lithium chloride (LiCl) (space group F-43m, no. 216), (110) surface plane, 11.5 Å thin film; LAK (remark: doubtful: it includes the strain energy of another functional's geometry); γ_surf: 0.32 J/m^2
MgVO3 (space group Cmcm, no. 63); GGA-PBEsol; θD from elastic constants: 478.4 K